Calculated properties

Crystal	Symmetry	System	Theory	Remark	Result
LiAgCu	P3m1, #156	with the lattice vectors of PdAgCu	hybrid DFT (HSE06)	-	mean density of states in a window of roughly ±0.2 eV centred on E_F 0.246 states/eV per atom; average band velocity magnitude at E_F 12.23 10⁵ m/s
LaAgTe	P4/nmm	+1.5% uniaxial strain along [100], other dimensions held	DFT (PBEsol)	-	mean density of states in a window of roughly ±0.2 eV centred on E_F 0.259 states/eV per atom; strain energy 1.519 meV atom⁻¹; uniaxial stress (+ tensile, − compressive) 1.149 GPa
D022 VPd3	I4/mmm, #139	applied [100]–[001] shear of +3%	WC	-	mean density of states in a window of roughly ±0.2 eV centred on E_F 0.846 states/eV per atom; average band velocity magnitude at E_F 2.863 10⁵ m/s; spin polarization near E_F 30.11 %; largest on-site spin moment 0.503 Bohr magnetons
Cu2SnSb	R-3m	-	DFT (r2SCAN)	doubtful: it relaxed to a cell whose proportions differ from the given one's by over 8%	mean density of states in a window of roughly ±0.2 eV centred on E_F 0.436 states/eV per atom; average band velocity magnitude at E_F 9.950 10⁵ m/s; direction-averaged Drude plasma frequency 8.701 eV; ab-plane unscreened plasma frequency 8.827 eV; free-carrier plasma energy in the c direction 8.443 eV; orientationally averaged ρλ figure of merit 7.691 10⁻¹⁶ Ω m²
BaCuAs2	Cmcm, #63	(001) biaxial strain, ε = -0.5%	DFT (PBEsol)	-	mean density of states in a window of roughly ±0.2 eV centred on E_F 0.330 states/eV per atom; strain energy 0.459 meV atom⁻¹; mean in-plane stress σ_∥ (positive = tensile) -0.629 GPa
MoPtS2Se2	P-6m2, #187	-	r2SCAN+D3(BJ)	-	mean density of states in a window of roughly ±0.2 eV centred on E_F 0.457 states/eV per atom
MoPdNi2Ge2	P4mm, #99	under uniaxial strain of -1.5% in the [001] direction, other dimensions fixed	DFT (PBEsol)	-	mean density of states in a window of roughly ±0.2 eV centred on E_F 0.817 states/eV per atom; strain energy 3.014 meV atom⁻¹; uniaxial stress (+ tensile, − compressive) -4.997 GPa
NbLiCu4	F-43m, #216	-	optB86b-vdW	-	mean density of states in a window of roughly ±0.2 eV centred on E_F 0.705 states/eV per atom
TiCu2Al3	Pm, #6	-	DFT (r2SCAN)	-	mean density of states in a window of roughly ±0.2 eV centred on E_F 0.356 states/eV per atom; direction-averaged Drude plasma frequency 4.915 eV; orientationally averaged ρλ figure of merit 13.40 10⁻¹⁶ Ω m²
1T-VS2	-	-	optB86b-vdW	-	mean density of states in a window of roughly ±0.2 eV centred on E_F 0.620 states/eV per atom; average band velocity magnitude at E_F 2.905 10⁵ m/s; spin polarization near E_F 6.28 %; largest on-site spin moment 0.555 Bohr magnetons
Ba2Au3Pb	Pmm2, #25	with the lattice vectors of Ba2Au3Ge	DFT (PBEsol)	-	mean density of states in a window of roughly ±0.2 eV centred on E_F 0.605 states/eV per atom
CuGaSe2	P3m1, #156	-	HLE17	-	mean density of states in a window of roughly ±0.2 eV centred on E_F 0.132 states/eV per atom